Simulation summary

ωB97M-V//ωB97X-D3(BJ) gives the gas-phase dipolar dissociation e⁻ + InH3(AsH3) → InH3⁻ + AsH3⁺ + e⁻ (remark: not checked against measurements) a thermodynamic threshold (T = 0 K) of 9.49 eV.
PBE0-D3(BJ)//ωB97X-D3(BJ) predicts that the NiO⁺ + OH + 2e⁻ channel in electron ionization of gas-phase NiO(OH) (remark: not checked against measurements) has a thermodynamic threshold (T = 0 K) of 12.58 eV.